Calculated properties

formula  space group  system  method  remark  result
5-coordinated surface site of GaF₃ (011̄2)  -  reaction Ga* + 3 F* + 2 Hacac(g) → Ga vacancy + GaF(acac)2(g) + 2 HF(g) at a top Ga atom (originally bonded to 5 F), simulation cell with a 2.01 nm² cross-section parallel to the surface  r2SCAN+rVV10  this method missed its lab check on which materials etch  overall reaction energy per atom removed 3.63 eV
otherwise H-passivated Si(110) surface  -  reaction F* + H* → HF(g) (recombinative desorption) at two bonded surface atoms (Ge-F and Ge-H), cell cross-section 1.25 nm² parallel to the surface  rev-vdW-DF2//r2SCAN+rVV10  r2SCAN+rVV10 missed its lab check on barriers  activation barrier 1.92 eV; reverse barrier (from the adsorbed products) 0.54 eV
SiMe3Cl adsorbed on bare GaAs(110)  -  coverage 0.74 per nm², intact  rev-vdW-DF2//r2SCAN+rVV10  the same calculation in r2SCAN+rVV10 missed its lab check  adsorption energy (negative if bound) -0.50 eV
a parallel bilayer of PtS2 in AbC AbC stacking  -  sites lettered from the bottom, anions in capitals  optB86b-vdW  not checked against measurements  interlayer shear mode of rigid layers 29.4 cm-1; interlayer breathing mode of rigid layers 26.7 cm-1
gaseous BH2(PH3)  -  name: dihydrido(phosphine)boron  ωB97M-V//ωB97X-D3(BJ)  -  P 3p share of the extra electron's orbital in the rearranged anion 74 %; H 1s share of the extra electron's orbital in the rearranged anion 10 %; B 2p share of the extra electron's orbital in the rearranged anion 8 %; P 3s share of the extra electron's orbital in the rearranged anion 5 %; root-mean-square radius of the extra electron's orbital in the rearranged anion 1.8 Å
orthorhombic TiSi (titanium monosilicide)  Pnma, orthorhombic  Vac_Ti defect  RPBE + dilute-defect thermodynamics  the same calculation in r2SCAN missed its lab check on diffusion in compounds  effective (Arrhenius) formation energy at 300 °C (stoichiometric crystal) 2.09 eV; effective (Arrhenius) formation energy at 300 °C (0.2 at.% excess Si) 0.47 eV; effective (Arrhenius) formation energy at 300 °C (0.2 at.% excess Ti) 3.68 eV
GaN (wurtzite), Sc content 16.7% of cation sites  -  (0001) layer under equibiaxial strain of +2%, one Ga₄₀Sc₈N₄₈ special quasi-random cell, domain-wall-free polarity inversion through the h-BN-like layered structure  LDA  -  spontaneous polarization (half the charge switched along c) 119.5 μC/cm²
gas-phase dissociation NbO(OMe)2 → Nb(OMe)2 + O  -  -  PBE0-D3(BJ)//ωB97X-D3(BJ)  not checked against measurements  bond dissociation energy at 0 K 6.97 eV
SiH2(NMe2)2 adsorbed on bare Rh(111)  -  molecular adsorbate, areal density 1.01 nm⁻²  r2SCAN+rVV10  this method missed its lab check; at best metastable, as a reacted form is lower in r2SCAN+rVV10  adsorption energy (negative if bound) -1.27 eV
amorphous InGaZnO₄ generated with a cooling rate of 3 K/ps  -  Ga atom (bonded to 4 O; 3.60 Å from the defect) at interstitial H (charge -1; as a hydroxyl; nearest metals Ga at 2.4 Å, In at 2.7 Å, Ga at 2.7 Å, In at 2.9 Å and Ga at 3.2 Å)  HSE06 on r2SCAN geometries  such values missed their lab check; a learned potential made the glass; it may ionize in a larger cell; metals trap two of the electrons, and in HSE06 such forms are almost never as stable as charge +1  quadrupole coupling C_Q of ⁷¹Ga 18.1 MHz
monoclinic (P21/c) ZrO2 with Ge on 6.25% of the cation sites  -  clamped to the polar phase's (001) plane at +1% biaxial strain, in its own lowest orientation, one quasi-random Zr30Ge2O64 cell  PBEsol  not checked against measurements  shortest edge of the pseudocubic cell 5.083 Å; middle edge of the pseudocubic cell 5.150 Å; longest edge of the pseudocubic cell 5.332 Å
amorphous In-Ga-Zn-O (In:Ga:Zn = 4:2:3)  -  O atom (bonded to 1 In and 2 Ga; 2.47 Å from the defect) at interstitial H (charge -1; as H on metal; nearest metals In at 1.9 Å, Ga at 2.0 Å, Ga at 2.1 Å, Ga at 2.8 Å and Zn at 3.4 Å)  HSE06 on r2SCAN geometries  such values missed their lab check; a learned potential made the glass; usually not the lowest form at this charge  quadrupole coupling C_Q of ¹⁷O 5.73 MHz
amorphous In-Ga-Zn-O (In:Ga:Zn = 5:1:3)  -  Zn atom (neighbours O at 1.87, 1.94 and 2.02 Å; nearest metal Ga at 2.63 Å; 1.96 Å from the defect) at an O vacancy (charge +1; the missing O was bonded to 2 In, 1 Ga and 1 Zn; nearest metals Ga at 1.8 Å, Zn at 2.0 Å, In at 2.5 Å, In at 3.0 Å and Ga at 3.5 Å)  HSE06 on r2SCAN geometries  not checked against measurements; a learned potential made the glass; the isotropic part lacks core polarization; this form is never the stable one in HSE06  isotropic ⁶⁷Zn hyperfine coupling 138 MHz; principal ⁶⁷Zn hyperfine value (smallest in size) 124 MHz; principal ⁶⁷Zn hyperfine value (middle in size) 129 MHz; principal ⁶⁷Zn hyperfine value (largest in size) 162 MHz
cubic indium oxide  -  nearest-neighbor C_O–W_In pair, charge +3, C1 symmetry, local vibrational mode: the highest of 2 found about its light atoms, mainly a stretch of W-C  r2SCAN  its lab check passed, but had no case like this  isotope shift of the harmonic wavenumber (¹³C in place of ¹²C at the defect's C) -29.1 cm-1; isotope shift of the harmonic wavenumber (¹⁸O in place of ¹⁶O at an O 1.52 Å from the defect's C) -3.4 cm-1
a shorted capacitor of polar (Pca21) Hf0.5Zr0.5O2 (111) between Ru(0001) electrodes  -  6 cation planes thick, ordered alloy, hcp Ru strained to fit the film, abrupt single-domain model, polarization counted from cubic fluorite, polarized from bottom to top, with one added O atom in the bottom electrode, one per 45 Å², neutral cell  LDA on r2SCAN+rVV10 geometries  not checked against measurements  formation energy of the added O (relative to O2 at 0 K, uncorrected) -0.01 eV
free pair of neutral chromium and gallium atoms  -  lowest-lying state found, measured from the free-atom dissociation limit  scalar-relativistic CCSD(T)  not checked against measurements  interaction energy (0.25 Å apart) 7995.9 eV; interaction energy (0.3 Å apart) 5183.8 eV; interaction energy (0.35 Å apart) 3554.4 eV; interaction energy (0.4 Å apart) 2505.4 eV; interaction energy (0.45 Å apart) 1728.4 eV; interaction energy (0.5 Å apart) 1218.0 eV
amorphous indium gallium oxide with an atomic In:Ga ratio of 2:1  -  interstitial H (charge 0; as H on metal; nearest metals In at 2.1 Å, Ga at 2.7 Å, In at 2.8 Å, In at 3.2 Å and Ga at 3.2 Å)  r2SCAN  not checked against measurements; a learned potential made the glass; the structure isn't a minimum in HSE06; this form is never the stable one in HSE06  standard deviation of the whole ESR pattern from In, Ga and H hyperfine splittings 28.3 mT; standard deviation of the whole ESR pattern from In, Ga and H hyperfine splittings (without the nucleus that adds most) 19.2 mT; participation ratio of the spin (as a share of a cell of about 180 atoms) 0.019
bare TiN(100)  -  reaction HexSH → C6H13S* + H* (by S-H scission, on the surface's metal atoms; HexSH = hexanethiol), 1.16 nm² cell  optB88-vdW//r2SCAN+rVV10  not checked against measurements  reaction energy (from the separated reactants to the adsorbed products, with the surface annealed) -1.63 eV
dissociation of GeCl₃Br into GeCl₃ and Br in the gas phase  -  -  CCSD(T)//ωB97X-D3(BJ)  not checked against measurements  bond dissociation energy at 0 K 3.22 eV
O interstitial in 2:1:1 (In:Ga:Zn) amorphous In-Ga-Zn oxide  -  charge -1, with O bonded to Zn at 1.89 Å, Ga at 1.99 Å, In at 2.22 Å  r2SCAN  a learned potential made the glass  Bader charge of that O -0.99 e
bare Co(0001) substrate  -  ordered monolayer of the carboxylic acid C5H10O2 (R-COOH → RCOO* + ½ H2, R = butyl), coverage 4.76 molecules nm⁻², 1 per surface cell  optB88-vdW on rev-vdW-DF2 geometries  not checked against measurements  reaction energy per molecule (from the uncoated surface and the gas, negative if favourable) -1.56 eV
diamond cubic Si  Fd-3m  Au on Si's site next to C on Si's site, net spin 0 μB at charge +1 and 1 μB at charge 0  r2SCAN  such values missed their lab check  relaxation energy (charge +1, from the geometry of charge 0) 0.06 eV; Huang Rhys factor (charge +1, from the geometry of charge 0) 3.2; effective phonon energy (charge +1, along the +1/0 configuration coordinate) 20 meV; relaxation energy (charge 0, from the geometry of charge +1) 0.05 eV; Huang Rhys factor (charge 0, from the geometry of charge +1) 2.6; effective phonon energy (charge 0, along the +1/0 configuration coordinate) 20 meV
anatase (TiO₂)_16 containing 1 substitutional Zr at Ti positions  -  stress-free P4̄m2 crystal, ideal anatase frame, a no longer than b  r2SCAN+rVV10  this method missed its lab check  soft-mode frequency along a 238 cm-1; soft-mode frequency along b 238 cm-1; soft-mode frequency along c 326 cm-1; soft-mode share of the ionic permittivity along a 0.60; soft-mode share of the ionic permittivity along b 0.60; soft-mode share of the ionic permittivity along c 0.65
monoclinic ordered Hf₀.₅Zr₀.₅O₂  Pc, monoclinic  Ga_Hf defect, total magnetization (μB): 1 for q = -2, 0 for q = -3  DD-r2SCAN  one charge is never the lowest (negative U); the same atoms are lower as another defect; a lower electronic state was found; such barriers missed their lab check, and real ones can be far lower  classical capture barrier from the configuration-coordinate curves (electron capture at charge -2) 0.08 eV; Marcus capture barrier (electron capture at charge -2) 0.10 eV
Al(N(CH₃)₂)2 + RhCl(PF₃)₂ → Al(N(CH₃)₂)2Cl + Rh(PF₃)₂ (all species adsorbed, RhAl(110), Al/Rh termination)  -  -  rev-vdW-DF2  this method puts whole depositions too far uphill  reaction energy (each species adsorbed separately) -1.04 eV
the reaction 3 Ir(C2H4)2Cp(g) + 5 SiH4(g) → Ir3Si5(s) + 3 CpH(g) + 6 C2H4(g) + 17/2 H2(g)  -  -  CCSD(T) with measured sublimation enthalpies and rev-vdW-DF2's formation energy of the solid  -  reaction enthalpy at 298 K -5.44 eV
amorphous SiO₂ with 4.1×10¹⁴ OH/cm²  -  hexafluoroacetylacetone (enol) adsorbed, cell footprint 1.45 nm²  optB88-vdW//r2SCAN+rVV10  not checked against measurements; one patch of a glass that a learned potential made; the slab has a lower form  molecular adsorption energy (negative if bound) -1.08 eV
Ru substituting for Se in free-standing monolayer 2H-WSe₂  -  -  r2SCAN+rVV10  such values missed their lab check  transition level above valence band (+1/0) 0.13 eV; transition level below conduction band (+1/0) 1.58 eV; transition level relative to the vacuum level (+1/0) -5.22 eV; transition level above valence band (0/-1) 1.54 eV; transition level below conduction band (0/-1) 0.16 eV; transition level relative to the vacuum level (0/-1) -3.80 eV
bare Mo(110)  -  surface Mo atom (bonded to 10 Mo, and to C of the adsorbate; level with the adsorbate-free surface's top heavy atom; one of 4 alike) beside reacted HfCp2Me2 (split into C11H13Hf (on Mo) and CH3 (on Mo)), coverage 0.89 per nm²  r2SCAN+rVV10  other products may be lower  shortest bond length Mo-Mo 2.65 Å; longest bond length Mo-Mo 3.14 Å; bond length Mo-C (to the adsorbate) 2.43 Å
aqueous reaction Si(NH2)3(N(SiH3)2) + H3PO4 → Si(NH2)3(OP(O)(OH)2) + SiH3(NHSiH3)  -  undissociated solutes at 1 mol L⁻¹ in pure water, no explicit solvent molecules  ωB97M-V/SMD//B3LYP-D4  checked against only a few measurements  Gibbs energy of reaction at 25 °C -74.5 kJ/mol; electronic energy of reaction -77.4 kJ/mol
orthorhombic MgNiGe  Pnma, orthorhombic  single-crystalline, (011) top surface, in-plane current with I ⟂ [100], specularity parameter p = 0 at all surfaces  r2SCAN + a Boltzmann size-effect model  not checked against measurements; its bulk resistivity comes from a calculation that missed its lab check  square-wire resistivity at 295 K (5 nm wide) 45.6 μΩ cm; square-wire resistivity at 295 K (10 nm wide) 30.7 μΩ cm; square-wire resistivity at 295 K (20 nm wide) 23.0 μΩ cm
gaseous SiI(NMe2)3  -  name: tris(dimethylamino)iodosilane  ωB97X-D3(BJ)  -  Si-I distance 2.491 Å; Si-N distance (center to ligand) 1.701 Å; I-Si-N angle 107 degrees; N-Si-N angle 112 degrees